Calculations on TiPtSi (F-43m, no. 216) with r²SCAN yield a Wulff-shape surface energy Σγ_hkl A_hkl/ΣA_hkl of 1.99 J/m2, a fractional area of the dominant set of symmetry-equivalent faces on the Wulff polyhedron of 77 %, a flatness of the Wulff construction of 1, an equilibrium crystal shape (ECS) elongation of 1, an ECS sphericity of 0.92 and an energy of formation of a 5 nm nanocrystal of -0.783 eV per atom.
Calculations on K2Si7As6 (C2/m, no. 12) with r2SCAN+rVV10 yield a Wulff-shape surface energy Σγ_hkl A_hkl/ΣA_hkl of 0.43 J/m2, a fractional area of the dominant set of symmetry-equivalent faces on the Wulff polyhedron of 43 %, a flatness of the Wulff construction of 1.34, an equilibrium crystal shape (ECS) elongation of 2.11, an ECS sphericity of 0.77 and an energy of formation of a 5 nm nanocrystal of -0.161 eV per atom.
Calculations on Mg2BN2Cl (P-6m2, no. 187) (face: (0 0 1)) with r2SCAN+rVV10 (remark: with most of the surface rearranged) yield a Wulff-shape surface energy Σγ_hkl A_hkl/ΣA_hkl of 0.64 J/m2, a fractional area of the dominant set of symmetry-equivalent faces on the Wulff polyhedron of 49 %, a flatness of the Wulff construction of 1.83, an equilibrium crystal shape (ECS) elongation of 1, an ECS sphericity of 0.81 and an energy of formation of a 5 nm nanocrystal of -1.278 eV per atom.
With r²SCAN, we obtain for Rb2Si2O5 (Ibam) a Wulff-shape surface energy Σγ_hkl A_hkl/ΣA_hkl of 0.47 J/m2, a fractional area of the dominant set of symmetry-equivalent faces on the Wulff polyhedron of 51 %, a flatness of the Wulff construction of 1.01, an equilibrium crystal shape (ECS) elongation of 2.17, an ECS sphericity of 0.84 and an energy of formation of a 5 nm nanocrystal of -2.598 eV per atom.
With r²SCAN, we obtain for MoO3 (R-3, no. 148) a Wulff-shape surface energy Σγ_hkl A_hkl/ΣA_hkl of 0.22 J/m2, a fractional area of the dominant set of symmetry-equivalent faces on the Wulff polyhedron of 94 %, a flatness of the Wulff construction of 1.18, an equilibrium crystal shape (ECS) elongation of 1, an ECS sphericity of 0.82 and an energy of formation of a 5 nm nanocrystal of -1.972 eV per atom.
Calculations on Sr5Ir2O9 (P321) with r²SCAN yield a Wulff-shape surface energy Σγ_hkl A_hkl/ΣA_hkl of 0.94 J/m2, a fractional area of the dominant set of symmetry-equivalent faces on the Wulff polyhedron of 60 %, a flatness of the Wulff construction of 1, an equilibrium crystal shape (ECS) elongation of 1.82, an ECS sphericity of 0.89 and an energy of formation of a 5 nm nanocrystal of -2.166 eV per atom.
With r2SCAN+rVV10, we obtain for CsAuTlIn3 (P4/nmm, no. 129) a Wulff-shape surface energy Σγ_hkl A_hkl/ΣA_hkl of 0.27 J/m2, a fractional area of the dominant set of symmetry-equivalent faces on the Wulff polyhedron of 62 %, a flatness of the Wulff construction of 2.88, an equilibrium crystal shape (ECS) elongation of 1, an ECS sphericity of 0.73 and an energy of formation of a 5 nm nanocrystal of -0.156 eV per atom.
Calculations on SnGeTe2 (P21/m, no. 11) with r2SCAN+rVV10 yield a Wulff-shape surface energy Σγ_hkl A_hkl/ΣA_hkl of 0.31 J/m2, a fractional area of the dominant set of symmetry-equivalent faces on the Wulff polyhedron of 31 %, a flatness of the Wulff construction of 1.48, an equilibrium crystal shape (ECS) elongation of 1.15, an ECS sphericity of 0.90 and an energy of formation of a 5 nm nanocrystal of -0.049 eV per atom.
Calculations on Hf6N2Te (C2221, no. 20) with r²SCAN yield a Wulff-shape surface energy Σγ_hkl A_hkl/ΣA_hkl of 0.81 J/m2, a fractional area of the dominant set of symmetry-equivalent faces on the Wulff polyhedron of 71 %, a flatness of the Wulff construction of 4.47, an equilibrium crystal shape (ECS) elongation of 1.02, an ECS sphericity of 0.64 and an energy of formation of a 5 nm nanocrystal of -0.865 eV per atom.
Calculations on La (Fm-3m) with PBEsol yield a Wulff-shape surface energy Σγ_hkl A_hkl/ΣA_hkl of 0.76 J/m2, a fractional area of the dominant set of symmetry-equivalent faces on the Wulff polyhedron of 53 %, a flatness of the Wulff construction of 1, an equilibrium crystal shape (ECS) elongation of 1, an ECS sphericity of 0.93 and an energy of formation of a 5 nm nanocrystal of 0.269 eV per atom.
Calculations on MnHf3Se7 (P-3) with r2SCAN+rVV10 yield a Wulff-shape surface energy Σγ_hkl A_hkl/ΣA_hkl of 0.52 J/m2, a fractional area of the dominant set of symmetry-equivalent faces on the Wulff polyhedron of 39 %, a flatness of the Wulff construction of 2.21, an equilibrium crystal shape (ECS) elongation of 1, an ECS sphericity of 0.84 and an energy of formation of a 5 nm nanocrystal of -1.304 eV per atom.
Calculations on PrC12Br2 (Imma, no. 74) with r2SCAN+rVV10 (remark: with most of the surface rearranged) yield a Wulff-shape surface energy Σγ_hkl A_hkl/ΣA_hkl of 0.47 J/m2, a fractional area of the dominant set of symmetry-equivalent faces on the Wulff polyhedron of 69 %, a flatness of the Wulff construction of 7.37, an equilibrium crystal shape (ECS) elongation of 1.63 and an ECS sphericity of 0.45.
With r²SCAN, we obtain for Ti10Sn2C9 (R-3m, no. 166) a Wulff-shape surface energy Σγ_hkl A_hkl/ΣA_hkl of 1.27 J/m2, a fractional area of the dominant set of symmetry-equivalent faces on the Wulff polyhedron of 66 %, a flatness of the Wulff construction of 3.79, an equilibrium crystal shape (ECS) elongation of 1 and an energy of formation of a 5 nm nanocrystal of -0.708 eV per atom.
With r²SCAN, we obtain for Sc6B8NF (R3m, no. 160) a Wulff-shape surface energy Σγ_hkl A_hkl/ΣA_hkl of 0.75 J/m2, a fractional area of the dominant set of symmetry-equivalent faces on the Wulff polyhedron of 78 %, a flatness of the Wulff construction of 7.14, an equilibrium crystal shape (ECS) elongation of 1, an ECS sphericity of 0.53 and an energy of formation of a 5 nm nanocrystal of -1.154 eV per atom.
Calculations on Ta8InBi (I4mm, no. 107) with r2SCAN+rVV10 yield a Wulff-shape surface energy Σγ_hkl A_hkl/ΣA_hkl of 1.00 J/m2, a fractional area of the dominant set of symmetry-equivalent faces on the Wulff polyhedron of 70 %, a flatness of the Wulff construction of 4.25, an equilibrium crystal shape (ECS) elongation of 1 and an energy of formation of a 5 nm nanocrystal of 0.275 eV per atom.
With r2SCAN+rVV10, we obtain for Pd3AuNb2Te12 (Pm, no. 6) a Wulff-shape surface energy Σγ_hkl A_hkl/ΣA_hkl of 0.44 J/m2, a fractional area of the dominant set of symmetry-equivalent faces on the Wulff polyhedron of 35 %, a flatness of the Wulff construction of 1.91, an equilibrium crystal shape (ECS) elongation of 1.13, an ECS sphericity of 0.83 and an energy of formation of a 5 nm nanocrystal of -0.221 eV per atom.
With r2SCAN+rVV10, we obtain for Ag39Te4 (P-42m, no. 111) (remark: with most of the surface rearranged) a Wulff-shape surface energy Σγ_hkl A_hkl/ΣA_hkl of 0.65 J/m2, a fractional area of the dominant set of symmetry-equivalent faces on the Wulff polyhedron of 50 %, a flatness of the Wulff construction of 2.45, an equilibrium crystal shape (ECS) elongation of 1, an ECS sphericity of 0.81 and an energy of formation of a 5 nm nanocrystal of 0.131 eV per atom.
With r²SCAN, we obtain for Y4Te5 (I4/m) (face: (0 0 1)) a Wulff-shape surface energy Σγ_hkl A_hkl/ΣA_hkl of 0.41 J/m2, a fractional area of the dominant set of symmetry-equivalent faces on the Wulff polyhedron of 62 %, a flatness of the Wulff construction of 1.2, an equilibrium crystal shape (ECS) elongation of 1, an ECS sphericity of 0.80 and an energy of formation of a 5 nm nanocrystal of -1.529 eV per atom.
Calculations on BiVO4 (P21/m, no. 11) with r²SCAN yield a Wulff-shape surface energy Σγ_hkl A_hkl/ΣA_hkl of 0.41 J/m2, a fractional area of the dominant set of symmetry-equivalent faces on the Wulff polyhedron of 36 %, a flatness of the Wulff construction of 1.08, an equilibrium crystal shape (ECS) elongation of 1.25, an ECS sphericity of 0.85 and an energy of formation of a 5 nm nanocrystal of -2.044 eV per atom.
With r²SCAN, we obtain for Hf2RuAu (P4/nmm, no. 129) a Wulff-shape surface energy Σγ_hkl A_hkl/ΣA_hkl of 1.77 J/m2, a fractional area of the dominant set of symmetry-equivalent faces on the Wulff polyhedron of 21 %, a flatness of the Wulff construction of 1.13, an equilibrium crystal shape (ECS) elongation of 1, an ECS sphericity of 0.94 and an energy of formation of a 5 nm nanocrystal of -0.343 eV per atom.
With r²SCAN, we obtain for Ra2BaLaPd4 (P21/m, no. 11) a Wulff-shape surface energy Σγ_hkl A_hkl/ΣA_hkl of 0.38 J/m2, a fractional area of the dominant set of symmetry-equivalent faces on the Wulff polyhedron of 49 %, a flatness of the Wulff construction of 1.97, an equilibrium crystal shape (ECS) elongation of 1.15, an ECS sphericity of 0.81 and an energy of formation of a 5 nm nanocrystal of -0.478 eV per atom.
In experiments on Ag (Fm-3m), the mean surface energy is 1.14 J/m² (crystal-vapor). With PBEsol, we obtain for Ag (C2/m, no. 12) a Wulff-shape surface energy Σγ_hkl A_hkl/ΣA_hkl of 0.79 J/m2, a fractional area of the dominant set of symmetry-equivalent faces on the Wulff polyhedron of 37 %, a flatness of the Wulff construction of 1.45, an equilibrium crystal shape (ECS) elongation of 1.13, an ECS sphericity of 0.88 and an energy of formation of a 5 nm nanocrystal of 0.194 eV per atom.
With r2SCAN+rVV10, we obtain for GeSbAsTe5 (Pnma, no. 62) a Wulff-shape surface energy Σγ_hkl A_hkl/ΣA_hkl of 0.26 J/m2, a fractional area of the dominant set of symmetry-equivalent faces on the Wulff polyhedron of 25 %, a flatness of the Wulff construction of 1.1, an equilibrium crystal shape (ECS) elongation of 1.22, an ECS sphericity of 0.92 and an energy of formation of a 5 nm nanocrystal of 0.081 eV per atom.
With r2SCAN+rVV10, we obtain for CsHf8GaSi5Te2 (Amm2, no. 38) a Wulff-shape surface energy Σγ_hkl A_hkl/ΣA_hkl of 0.51 J/m2, a fractional area of the dominant set of symmetry-equivalent faces on the Wulff polyhedron of 74 %, a flatness of the Wulff construction of 5.91, an equilibrium crystal shape (ECS) elongation of 1.02, an ECS sphericity of 0.57 and an energy of formation of a 5 nm nanocrystal of -0.685 eV per atom.